Calculated properties

According to r²SCAN, ZnO (wurtzite), Li content 16.7% and Al content 16.7% of cation sites (cell and ions relaxed to zero stress, one Zn32Li8Al8O48 SQS cell, single ferroelectric domain) (remark: the same calculation in r2SCAN+rVV10 missed its lab check) has a piezoelectric charge constant d33 of 12.1 pm/V, a piezoelectric charge constant d31 of -5.6 pm/V, a piezoelectric charge constant d15 of -11.1 pm/V and an effective d33,f of a film clamped by its substrate, along c of 6.83 pm/V.
According to r²SCAN, an O atom (bonded to 2 In and 2 Zn; 2.96 Å from the defect) at interstitial H (charge -1; as H on metal; nearest metals Zn at 1.6 Å, Zn at 1.7 Å, Ga at 2.7 Å, Zn at 3.1 Å and In at 3.1 Å) in reduced-density amorphous InGaZnO4 (ρ = 5.24 g cm⁻³) (remark: not checked against measurements; a learned potential made the glass; usually not the lowest form at this charge; without the cell's charged background, about 0.2 eV higher per unit of positive charge; with the core hole its sign may differ) has an initial-state O 1s binding energy relative to the average for oxygen in the defect-free film of 0.07 eV and an O 1s binding energy shift in the initial-state approximation, relative to the same atom without the defect of -0.04 eV.
According to HSE06, an aluminum vacancy in alpha-alumina in R-3c (charge +3, spin 2, about C1 symmetry, nucleus: O with 3 Al at 1.84 to 1.94 Å, 2.73 Å from the atom with the most spin) (remark: a lower, rearranged state exists; the state is in doubt; the ground state is unsure) has an a_iso(¹⁷O) of -12.7 MHz, a ¹⁷O anisotropic HFCC A_aniso (A∥ = A_iso + 2A_aniso) of -27.6 MHz, a quadrupolar coupling constant χ of oxygen-17 of -10.7 MHz, an EFG asymmetry parameter η of 0.19, a Voronoi atomic spin population ρ of 0.691 electrons and a s-orbital spin population in the atom's PAW sphere of 0.011 electrons.
According to ωB97M-V//ωB97X-D3(BJ), the electron-induced heterolytic dissociation FeH(CO)4 → FeH(CO)3⁻ + CO⁺ in the gas phase (remark: not checked against measurements; the double hybrid and the other functionals disagree; a ground state's spin is unsure) has a thermochemical onset at 0 K of 13.87 eV.
According to ωB97M-V//ωB97X-D3(BJ), gaseous Se(NHMe)2 (name: bis(methylamido)selenium) (remark: the ion is at best metastable) has a Se 4p character of the excess-electron orbital in the fragmented anion of 84 %, a N 2p character of the excess-electron orbital in the fragmented anion of 11 % and an RMS radius of the excess-electron orbital in the fragmented anion of 1.7 Å.
At the PBEsol on rescaled r²SCAN geometries level, a freestanding 0.59-nm-thick (101)-oriented thin film of molybdenum disilicide (MoSi2) in I4/mmm (6 atomic layers, Si termination top and bottom, bulk-truncated d12(Si–Mo) = 0.99 Å, ordered H adatoms (7.4 nm⁻²) on the top face only, 300 K, I ∥ [010]) (remark: not checked against measurements) shows a ballistic Landauer conductance per unit width at μ − EF = -0.2 eV of 3.22 G₀/nm, a ballistic Landauer conductance per unit width at μ − EF = -0.1 eV of 3.12 G₀/nm, a ballistic Landauer conductance per unit width at μ − EF = +0.1 eV of 3.75 G₀/nm and a ballistic Landauer conductance per unit width at μ − EF = +0.2 eV of 3.09 G₀/nm.
At the B2GP-PLYP-D3(BJ)//ωB97X-D3(BJ) level, the gas-phase dissociative ionization e⁻ + TeH(NHMe) → TeH + NHMe⁺ (rearranged) + 2 e⁻ (remark: not checked against measurements) shows a thermochemical onset at 0 K of 7.81 eV.
At the r²SCAN+rVV10 level, Gd,Ge-codoped polar orthorhombic (Pca2_1) HfO2 with Gd on 12.5% and Ge on 6.25% of the cation sites and compensating vacancies on 3.12% of the O sites (stress-free, Hf26Gd4Ge2O62 SQS supercell, one configuration) shows a density of 9.796 g cm⁻³ and an effective frequency of the polar phonons of 288 cm⁻¹.
According to DD-PBE0 on HSE06 geometries, a copper-on-titanium substitution in antiferrodistortive strontium titanate (charge -1, spin 1, about C1 symmetry, nucleus: Ti with 6 O at 1.87 to 2.04 Å, 3.85 Å from the atom with the most spin, mean of 3 alike) (remark: some of the distortion may be the host's own) has a Voronoi atomic spin population ρ of 0.014 electrons.
At the transition-state theory on HSE06-D3(BJ)//r²SCAN+rVV10 with a ωB97M-V cluster correction level, the reaction SiH2Cl2(g) → SiH2Cl* + Cl* (dissociative adsorption; SiH2Cl goes to the Sn atom and Cl to the Si atom) at the two atoms of one dimer (bare Si and bare Sn) on otherwise hydrogen-terminated Si(001) 2x1 surface (2.36 nm² slab cell) (remark: r2SCAN+rVV10 missed its lab check on barriers; a barrierless path may exist) shows a log10 k_ads→TS (k in s⁻¹) at 800 °C of 9.6 and a log10 k_ads→TS (k in s⁻¹) at 1000 °C of 10.0.
At the LDA level, perovskite-type SrTiO3 in which calcium replaces 4 of the strontium atoms in 8 formula units (one quasi-random cell, (001) film at +2% biaxial strain, space group Pm) (remark: not checked against measurements; for one orientation of the dopants) shows a mean in-plane stress (positive for tension) of 4.2 GPa.
According to r²SCAN+rVV10, a short-circuited TiN(111)/Hf0.5Zr0.5O2(001)/TiN(111) capacitor with a polar Pca2_1 film and Ti-terminated electrodes (8 cation planes thick, ordered alloy, at -2% biaxial strain, rock-salt TiN strained to fit the film, abrupt single-domain model, polarization counted from cubic fluorite, at the interface that the polarization points toward) (remark: not checked against measurements; the film reconstructed here) has a 2D density of O(film)···Ti(electrode) close contacts of 21.0 per nm², a minimum O(film)–Ti(electrode) interatomic distance d_min of 2.01 Å, an average O–Ti contact length (O in the film, Ti in the electrode) of 2.13 Å, a 2D density of Zr(film)···Ti(electrode) close contacts of 14.5 per nm², a minimum Zr(film)–Ti(electrode) interatomic distance d_min of 2.87 Å and an average Zr–Ti contact length (Zr in the film, Ti in the electrode) of 3.30 Å.
According to ωB97M-V/SMD//B3LYP-D4, the second transition state in the aqueous cleavage of the Si-O bond of Si(OH)3-OPO(OH)2 (a cluster model of phosphosilicate glass) by water (3 further explicit waters, in pure water, associative path; at this point: H transfer) has a Wiberg bond order between the central Si and the leaving O of 0.48, an IAO charge on the central Si atom of 1.89 e and a charge of the departing O atom in the intrinsic atomic orbital basis of -0.99 e.
According to r²SCAN, fluorine trapped by the scandium vacancy in Sc-Al compound ScAl in Pm-3m (F coordinated by 2 Al and 3 Sc) (remark: rough, from a coarse k-mesh) has a trace of the relaxation volume tensor of -4.8 Å³.
According to r²SCAN-D4/SMD//B3LYP-D4, the aqueous-phase Si-H cleavage reaction between HF and the Si(SiH3)2(OH)-H cluster representing silicon (3 additional explicit water molecules, 1 M etchant, associative mechanism) (remark: this method missed its lab check) has a ΔG‡ at 25 °C (maximum rise in G from the reactants or any prior minimum) of 55.8 kJ/mol and a log₁₀(k_TST/s⁻¹) per bond (25 °C, [etchant] = 1 M) of 3.0.
At the LDA on r²SCAN+rVV10 geometries level, an unsupported 3-cation-layer ZrO2 (101) slab cleaved from the tetragonal P42/nmc phase (indexed with a = 3.6 Å, b = 3.6 Å, c = 5.2 Å, coverage of 4 H2O per 45 Å² on each surface) (remark: not checked against measurements) shows an energy measured from the monoclinic (P21/c) bulk and a reservoir of free H2O at 0 K of -255.2 meV per cation and a ΔE_bulk of the parent phase relative to the m-phase (P21/c) of 54.7 meV per cation.
At the HSE06 level, a nickel-on-silicon substitution in 4H-silicon carbide in P6_3mc (hexagonal Si site, spin moment 1 μB in charge state +1 and 2 μB in charge state 0) (remark: such values missed their lab check) shows a PL FWHM (0 K, electron capture, initial charge +1) of 0.35 eV.
According to HSE06 on r²SCAN geometries, a Zn atom (bonded to 4 O; 3.56 Å from the defect) at an O vacancy holding one H (charge +1; as H on metal; the missing O was bonded to 1 In, 1 Ga and 2 Zn; nearest metals Zn at 2.0 Å, Zn at 2.0 Å, In at 2.2 Å, Ga at 2.5 Å and Zn at 3.4 Å) in a-InGaZnO (In:Ga:Zn = 1:1:2) (remark: such values missed their lab check; a learned potential made the glass) has a zinc-67 quadrupolar coupling C_Q of 13.9 MHz.
At the B2GP-PLYP-D3(BJ)//ωB97X-D3(BJ) level, the gas-phase ion-pair formation e⁻ + SnH3(SMe) → SnH2(SMe)⁺ + H⁻ + e⁻ (remark: not checked against measurements) shows a thermochemical onset at 0 K of 9.46 eV.
At the PBEsol level, AlN in P63mc (wurtzite structure, in shear on (11-22) along [-1-123], other stresses relaxed) (remark: not checked against measurements) shows an engineering shear strain at peak shear stress of 22.9 %.
At the ωB97M-V/SMD//B3LYP-D4 level, the second transition state (TS2) on the pathway in which HF2⁻ attacks Si(OH)3-OSi(OH)3 (a cluster representing SiO2) in water and breaks its Si–O bond (6 further explicit waters, etchant at 1 mol/L, associative path; at this point: Si-O breaks and H transfer) shows a Wiberg bond order between the central Si and the leaving O of 0.37, an IAO charge on the central Si atom of 1.92 e and a charge of the departing O atom in the intrinsic atomic orbital basis of -0.92 e.
At the RPBE on rescaled r²SCAN geometries level, a freestanding 1.24-nm-thick (111)-oriented thin film of nickel disilicide (NiSi2) in Fm-3m (12-atomic-layer slab, Si-terminated on both sides, unrelaxed spacing of 0.78 Å to the subsurface Ni layer) shows an electronic density of states at the Fermi energy, N(EF) of 0.387 states/(eV atom).
According to DD-RSH-CAM, the palladium interstitial in low quartz (silica) (remark: a lower state may be missing; less sure for a partly filled d or f shell; the host's gap may be too wide; this method missed its lab check) has a charge-state transition level (2+/+) referenced to the VBM of 3.05 eV, a charge-state transition level (2+/+) under the CBM of 7.88 eV, a charge-state transition level (+/0) referenced to the VBM of 6.83 eV and a charge-state transition level (+/0) under the CBM of 4.10 eV.
At the RPBE//r²SCAN+rVV10 level, phenol adsorbed on bare W(110) slab (lateral cell area: 1.13 nm²) (remark: not checked against measurements) shows an E_ads of the molecule (negative = bound) of -0.88 eV.